| Compound | Space group | Case | Functional | γ_surf [J m-2] |
|---|---|---|---|---|
| PdAuAl4(101) | P4/mmm | 13.7 Å thick | DFT (PBEsol) | 1.27 |
| Ga3BNAs3(010) | Cm | 5.5 Å thick | DFT (PBEsol) | 0.50 |
| Zr2TiVC4(11-20) | R3m | 6.3 Å thick | PET-MAD-S 1.6 (machine-learned potential) | 3.21 |
| Zr3Ru2Si4 | C2/m | (010) surface, 6.0 Å film | DFT (PBEsol) | 2.25 |
| RhPt2Pd8(110) | C2/m | 11.2 Å thick | DFT (PBEsol) | 2.17 |
| KNaPdSe2(110) | Cmc2_1 | 3.6 Å thick | DFT (PBEsol) | 0.58 |
| Hf2Au8Zn(001) | Immm | 12.7 Å thick | PET-OMat-S (machine-learned potential) | 1.19 |
| RhNiCuGa(110) | F-43m | 10.2 Å thick | DFT (PBEsol) | 1.98 |